formula; space group; case; experiment; theory; remark; ΔEf [eV/atom]
BGaP3Sb; P3m1; -; -; DFT-PBEsol; -; 0.1
AlCuPt; P3m1; -; -; DFT-r2SCAN; -; -0.4
Li6BiSb; Pmmn; 2 + 2 superlattice; -; DFT-r2SCAN; -; -0.7
Hf3N4Si; Pm-3m; -; -; DFT (LDA); doubtful: it includes the strain energy of another functional's geometry; -1.5
AlRu2Ti; P4/mmm; -; -; PW91; doubtful: it includes the strain energy of another functional's geometry; -0.7
CN2Nb2W; P3m1; -; -; DFT-PBEsol; -; -0.9
AlGaN2; I-42d; -; -; DFT (LDA); -; -1.2
defect chalcopyrite Al2HgSe4; -; -; -; DFT-PBEsol; -; -0.7
CPTaV; P-6m2; -; -; DFT-r2SCAN; -; -0.1
Sc2AlN3; I4/mmm; -; -; SevenNet-l3i5+D3(BJ) (machine-learned potential); -; -1.8
CSi; Cmmm; -; CSi (β, cubic, F-43m): formation enthalpy = -65.3 kJ/mol (298 K); PBE+D3; doubtful: it includes the strain energy of another functional's geometry; 0.3
CNTi3; R3m; -; -; DFT-PBE; doubtful: it includes the strain energy of another functional's geometry; -1.1
TiNbSiGe; Cmm2; -; -; rev-vdW-DF2; doubtful: it includes the strain energy of another functional's geometry; -0.4
AsCHfTi; P4/mmm; -; -; DFT (LDA); -; -0.4
InN2Sc; R3m; -; -; PET-OMat-S+D3(BJ) (machine-learned potential); -; -0.9
GaInN2; P3m1; -; -; DFT-r2SCAN; -; -0.3
Pt2GeSi; P4/mmm; -; -; DFT (LDA); doubtful: it includes the strain energy of another functional's geometry; -0.3
AuCaSb; F-43m; -; -; DFT-PBEsol; -; -0.8
CuNiTiW; F-43m; -; -; DFT-PBE; -; 0.2
TaNbP2; P-6m2; -; -; vdW-DF-C09; -; -1.0
AgAuI2; I4/mcm; -; -; PET-OMat-S (machine-learned potential); -; 0.1
AlN2Ti; P-4m2; -; -; DFT-PBE; -; -1.2
Ba2ClN; R-3m; -; -; DFT-PBEsol; -; -1.4
CHfSiZr; P4/mmm; -; -; MACE-MPA-0 (machine-learned potential); -; -0.3